Simulation summary

Co2Pt2Cu (space group Imm2); PET-OMat-S (machine-learned potential) (remark: without LO-TO splitting); highest zone-center phonon frequency 238 cm-1